Within r2SCAN + T-matrix and Boltzmann transport, a substitutional Zn dopant in C [No. 227] (1 × 10^20 defects per cm^3, each with charge +1 and 3 unpaired electrons, no phonon scattering by free carriers) (remark: this method missed its lab check on dopants that give free carriers; leaves out scattering by the defect's spin or reorientation) is found to have a lattice thermal conductivity at 200 K of 918 W/(m K), a lattice thermal conductivity at 400 K of 516 W/(m K) and a lattice thermal conductivity at 600 K of 441 W/(m K).
C on O's site in wurtzite ZnO [P63mc] (neutral, 2 unpaired electrons, 1e20 defects/cm³, averaged over directions) was studied in r2SCAN + T-matrix and Boltzmann transport (remark: this method missed its lab check; leaves out scattering by the defect's spin or reorientation; the change in the bonds probably reaches beyond the atoms calculated), where its lattice thermal conductivity at 200 K equals 53.3 W/(m K), its lattice thermal conductivity at 400 K equals 26.8 W/(m K) and its lattice thermal conductivity at 600 K equals 17.3 W/(m K).
Sb on Ga's site in ZnInGaO4 [R3m] (ordered model, neutral, 1e20 defects/cm³, averaged over directions) was studied in PBEsol (partly with r2SCAN force constants) + T-matrix and Boltzmann transport (remark: the same calculation in r2SCAN missed its lab check; the real, disordered material conducts heat much less well), where its lattice thermal conductivity at 200 K equals 24.2 W/(m K), its lattice thermal conductivity at 400 K equals 11.9 W/(m K) and its lattice thermal conductivity at 600 K equals 8.01 W/(m K).
A W interstitial defect in zinc-blende GeSi (modeled as ordered, uncharged defects at 1E20/cm³) was studied in r2SCAN + T-matrix and Boltzmann transport (remark: this method missed its lab check; the real, disordered material conducts heat much less well), where its lattice thermal conductivity at 200 K equals 44.1 W/(m K), its lattice thermal conductivity at 400 K equals 27.1 W/(m K) and its lattice thermal conductivity at 600 K equals 21.2 W/(m K).
Within HSE06 (partly with r2SCAN force constants) + T-matrix and Boltzmann transport, a Pt atom occupying a C lattice site in 4H-SiC [No. 186] (4H, C(k) site, neutral charge state, defect concentration 1×10²⁰ cm⁻³, directionally averaged) (remark: the same calculation in r2SCAN missed its lab check; from a small supercell, whose images affect the defect strongly) is found to have a lattice thermal conductivity at 200 K of 150 W/(m K), a lattice thermal conductivity at 400 K of 96.9 W/(m K) and a lattice thermal conductivity at 600 K of 74.8 W/(m K).
Within r2SCAN + T-matrix and Boltzmann transport, Hf on Ga's site in zinc-blende GaAs [F-43m] (charge +1, no free-carrier scattering, 1e20 defects/cm³) (remark: this method missed its lab check on dopants that give free carriers; the defect's scattering is probably a little low) is found to have a lattice thermal conductivity at 200 K of 30.1 W/(m K), a lattice thermal conductivity at 400 K of 17.6 W/(m K) and a lattice thermal conductivity at 600 K of 12.5 W/(m K).
A Cu atom occupying an In lattice site in InP (q = -2, n_def = 1 × 10²⁰ cm⁻³, no scattering by free carriers) was studied in PBEsol (partly with r2SCAN force constants) + T-matrix and Boltzmann transport (remark: the same calculation in r2SCAN missed its lab check on dopants that give free carriers; the defect's scattering is probably a little low; the change in the bonds probably reaches beyond the atoms calculated), where its lattice thermal conductivity at 200 K equals 46.5 W/(m K), its lattice thermal conductivity at 400 K equals 23.2 W/(m K) and its lattice thermal conductivity at 600 K equals 14.6 W/(m K).
A Cu interstitial defect in InAs (q = +1, n_def = 1 × 10²⁰ cm⁻³, no scattering by free carriers) was studied in HSE06 (partly with r2SCAN force constants) + T-matrix and Boltzmann transport (remark: the same calculation in r2SCAN missed its lab check on dopants that give free carriers; the defect's scattering is probably a little low; rough, as an atom is too loosely held to be harmonic), where its lattice thermal conductivity at 200 K equals 23.6 W/(m K), its lattice thermal conductivity at 400 K equals 13.1 W/(m K) and its lattice thermal conductivity at 600 K equals 8.87 W/(m K).